According to hybrid DFT (HSE06), Sc2ZrPt3 in Immm has an electronic density of states near the Fermi level (within about 0.4 eV) of 0.369 states/eV per atom.

According to DFT (LDA), AlB2-type B$_{2}$Y has an electronic density of states near the Fermi level (within about 0.4 eV) of 0.367 states/eV per atom, a direction-averaged ω$_{p}$ of 5.304 eV, a ħω_p,ab of 5.535 eV, a Drude plasma energy ħω_p along the c axis of 4.809 eV, a ρ$_{0λ}$ averaged over transport directions of 11.03 10⁻¹⁶ Ω m² and a product of resistivity and electron mean free path in the ab plane of 9.943 10⁻¹⁶ Ω m².

According to DFT (PBEsol), Cu2ZrTe3 in C2/m (at 8 GPa) has an electronic density of states near the Fermi level (within about 0.4 eV) of 0.200 states/eV per atom.

At the mTASK level, Ga4Al3N5As2 in Cm shows an electronic density of states near the Fermi level (within about 0.4 eV) of 0.047 states/eV per atom.

At the DFT (PBEsol) level, Ge$_{2}$IrMnY in F222 shows an electronic density of states near the Fermi level (within about 0.4 eV) of 0.716 states/eV per atom, a spin polarization near E$_{F}$ of -30.11 %, a highest phonon frequency at q = 0 for the cell used in the calculation of 293.5 1/cm and a largest local magnetic moment (spin contribution) of 2.614 Bohr magnetons.

According to rVV10, HfSTe$_{5}$TiZr in P1 has an electronic density of states near the Fermi level (within about 0.4 eV) of 0.456 states/eV per atom, a highest phonon frequency at q = 0 for the cell used in the calculation of 272.7 1/cm and a ΔE$_{mix}$ vs. P312 HfZrTiS$_{6}$ and P312 HfZrTiTe$_{6}$ of 10.35 meV per atom.

At the DFT (PBEsol) level, OSc$_{2}$ in Fddd shows an electronic density of states near the Fermi level (within about 0.4 eV) of 0.743 states/eV per atom.

According to r²SCAN+rVV10, Al$_{2}$InP$_{3}$ in P6$_{3}$22 ((10$\bar{1}$0)-plane biaxial strain: -3.6%, cell clamped out of plane) has an electronic density of states near the Fermi level (within about 0.4 eV) of 0.234 states/eV per atom, an elastic strain energy of 38.17 meV per atom and a mean in-plane normal stress in the tension-positive convention of -10.51 GPa.

At the hybrid DFT (HSE06) level, Nb5Mo in Cmmm shows an electronic density of states near the Fermi level (within about 0.4 eV) of 0.879 states/eV per atom and a highest phonon frequency at q = 0 for the cell used in the calculation of 244.5 1/cm.

At the hybrid DFT (HSE06) level, GaIn$_{2}$P$_{3}$Y$_{6}$ in C2/m shows an electronic density of states near the Fermi level (within about 0.4 eV) of 0.376 states/eV per atom.

According to hybrid DFT (HSE06), Sc$_{2}$SiTe in R$\bar{3}$m has an electronic density of states near the Fermi level (within about 0.4 eV) of 0.126 states/eV per atom.

At the rVV10 level, AuCuGa$_{4}$La$_{6}$ in I4/mmm shows an electronic density of states near the Fermi level (within about 0.4 eV) of 0.886 states/eV per atom.

According to DFT (PBEsol), LaTe2 in Pmmn (on the lattice of LaSe2) has an electronic density of states near the Fermi level (within about 0.4 eV) of 0.199 states/eV per atom.

According to MVS, HfPtS$_{8}$V$_{2}$ in C2/m has an electronic density of states near the Fermi level (within about 0.4 eV) of 0.344 states/eV per atom, a spin polarization near E$_{F}$ of 88.12 % and a largest local magnetic moment (spin contribution) of 1.136 Bohr magnetons.

At the r²SCAN-L level, ordered La$_{3}$N$_{2}$Te$_{0.5}$S$_{0.5}$ in C2/m shows an electronic density of states near the Fermi level (within about 0.4 eV) of 0.265 states/eV per atom.

According to DFT (r2SCAN), Ti2MoRuN2 in Imm2 has an electronic density of states near the Fermi level (within about 0.4 eV) of 0.585 states/eV per atom.

At the SCAN level, ZrMoS4 in Pmmn (+3.6% uniaxial strain along [100], other dimensions held) shows an electronic density of states near the Fermi level (within about 0.4 eV) of 0.565 states/eV per atom.

According to AM05, Hg$_{3}$LaSi in Fmm2 has an electronic density of states near the Fermi level (within about 0.4 eV) of 0.363 states/eV per atom.

At the optB86b-vdW level, P$_{3}$S$_{2}$TeY$_{6}$ in C2/m (under +3.38% shear between [100] and [010]) shows an electronic density of states near the Fermi level (within about 0.4 eV) of 0.346 states/eV per atom.

At the hybrid DFT (HSE06) level, C$_{6}$Hf$_{3}$NbTa$_{2}$ in P$\bar{3}$m1 (keeping the Ti$_{3}$Ta$_{2}$NbC$_{6}$ lattice) shows an electronic density of states near the Fermi level (within about 0.4 eV) of 0.214 states/eV per atom.

According to rMS-RPBEl, half-Heusler PtSbYb has an electronic density of states near the Fermi level (within about 0.4 eV) of 0.654 states/eV per atom.

According to AM05, MnPdTiZr in P4mm has an electronic density of states near the Fermi level (within about 0.4 eV) of 0.827 states/eV per atom.

According to HSEsol, Au$_{4}$MnSc in P4/mmm has an electronic density of states near the Fermi level (within about 0.4 eV) of 0.279 states/eV per atom, a spin polarization near E$_{F}$ of 3.54 % and a largest local magnetic moment (spin contribution) of 4.407 Bohr magnetons.

According to hybrid DFT (HSE06), Au$_{6}$Nb$_{2}$Pb$_{3}$Ta in Cmmm (keeping the TaNb$_{2}$Au$_{6}$Ga$_{3}$ lattice) has an electronic density of states near the Fermi level (within about 0.4 eV) of 0.385 states/eV per atom.